r2SCAN predicts that an O atom (bonded to 1 In, 1 Ga and 2 Zn; 2.83 Å from the defect) at an O vacancy holding two H (charge +2; as one H on metal and a hydroxyl; the missing O was bonded to 3 In and 1 Zn; nearest metals In at 2.1 Å, In at 2.1 Å, In at 2.6 Å, Zn at 2.7 Å and Ga at 3.2 Å) in amorphous InGaZnO4 (cooled at 3 K/ps) (remark: not checked against measurements; a learned potential made the glass; without the cell's charged background, about 0.2 eV higher per unit of positive charge; with the core hole its sign may differ) has an initial-state contribution to the O 1s binding energy shift from the average over O atoms in the defect-free film of 0.83 eV and a ΔE_B(O 1s, initial state) with respect to the same site in the defect-free cell of 0.39 eV.